Computed values

VWHfN<sub>3</sub> (Imm2) | PBEsol | mass density: 12.04 g/cc | mean NN distance: 2.084 Å | unit-cell edge length a: 3.048 Å | W-site bond length averaged over the 6 nearest neighbours: 2.135 Å
Hf<sub>2</sub>GeN (P6<sub>3</sub>/mmc), (0001)-plane biaxial strain: +2.4%, cell clamped out of plane | HSE06 | theoretical band gap E<sub>g</sub>: 0.00 eV
CsCl-type AlIr, uniaxial [001] strain of -2.25% | LDA (remark: without LO-TO splitting) | ω<sub>max</sub>(Γ): 302 cm^-1
GaInAsP (P-4m2) | LAK (remark: doubtful: it includes the strain energy of another functional's geometry) | formation energy per atom: -0.45 eV/atom
SnInCuMg (P3m1) | HSE06 | theoretical band gap E<sub>g</sub>: 0.00 eV
PbSi<sub>2</sub> (P2/m) | PET-MAD-S 1.6 (machine-learned potential) (remark: metallic, and in good metals electrons carry most of the heat; the lattice part leaves out scattering by electrons, so may be too high) | lattice thermal conductivity at 300 K, averaged over x, y and z: 7.399 W/m-K | average κ<sub>L</sub> at 300 K (isotopically pure): 7.541 W/m-K
Ag<sub>2</sub>TeI<sub>4</sub> (I4/m) | PBEsol | static k value: 11.6
ZnPbMgSe<sub>3</sub> (P3m1) | MACE-MPA-0 (machine-learned potential) (remark: without LO-TO splitting) | ω<sub>max</sub>(Γ): 260 cm^-1
Ga<sub>3</sub>B<sub>4</sub>P<sub>7</sub> (I-4m2), (100)-plane biaxial strain: -3%, cell clamped out of plane | PBEsol | lowest q = 0 optical phonon frequency ν<sub>opt</sub> (minus sign if imaginary): 78.34 cm^-1
ZnCuGe (F-43m) | AM05 | lowest q = 0 optical phonon frequency ν<sub>opt</sub> (minus sign if imaginary): 149.0 cm^-1
L12 AgPt<sub>3</sub> (Pm-3m), uniaxial [110] strain of +1% | EAM (force field) (remark: without LO-TO splitting) | ω<sub>max</sub>(Γ): 189 cm^-1
Al<sub>4</sub>CN<sub>2</sub>O (I-42m) | r2SCAN | formation energy per atom: -1.56 eV/atom
MgZr2Zn (P4/mmm) | HSE06 | bulk modulus K: 85 GPa
La<sub>3</sub>N<sub>2</sub> (R-3m) | LDA (VWN) | average DOS within approximately ±0.2 eV of the Fermi level: 0.733 states/eV per atom
Ni<sub>3</sub>Ba<sub>2</sub> (P-3m1) | HSE06 | V/N: 27.9 Å³ per atom
RhHf (Pmma) | HSE06 | average DOS within approximately ±0.2 eV of the Fermi level: 0.489 states/eV per atom | mean Fermi velocity ⟨v<sub>F</sub>⟩: 5.693 10⁵ m/s
CuSnGe (F-43m) | AM05 | Hill-averaged shear modulus G<sub>H</sub>: 7.85 GPa | VRH Young's modulus: 22.84 GPa | c<sub>11</sub>: 119.2 GPa | c<sub>12</sub>: 64.71 GPa | c<sub>44</sub>: 2.21 GPa | Hill-averaged Poisson ratio: 0.454
SnAu<sub>3</sub>NiAg (R3m) | r2SCAN | V/N: 18.1 Å³ per atom
MgGaAsO (Pca21) | PBEsol (remark: doubtful) | orientationally averaged electronic relative permittivity ε<sub>r</sub>,∞: 8.818 | mean long-wavelength refractive index: 2.970
Ti<sub>3</sub>Se<sub>5</sub>Te (P3m1), lattice parameters set to Zr<sub>3</sub>Se<sub>5</sub>Te values | rVV10 | lowest q = 0 optical phonon frequency ν<sub>opt</sub> (minus sign if imaginary): -63.84 cm^-1
BiBa<sub>2</sub>Li<sub>2</sub>As (P-6m2) | PET-OMat-S+D3(BJ) (machine-learned potential) | bulk modulus K: 33 GPa
ZnMgBa<sub>2</sub>Ge<sub>2</sub> (P-4m2) | PBEsol | average DOS within approximately ±0.4 eV of the Fermi level: 0.196 states/eV per atom | highest Gamma-point phonon wavenumber of the calculated cell: 266.0 cm^-1 | mixing enthalpy with respect to P4/nmm BaMgGe and P4/nmm BaZnGe: 9.713 meV/atom
cubic zinc monoselenide | HSE06 | theoretical band gap E<sub>g</sub>: 2.37 eV [expt.: band gap 2.6 eV (300 K)]
Sc<sub>2</sub>SeP (R-3m) | vdW-DF-cx | average DOS within approximately ±0.2 eV of the Fermi level: 0.402 states/eV per atom | mean Fermi velocity ⟨v<sub>F</sub>⟩: 5.424 10⁵ m/s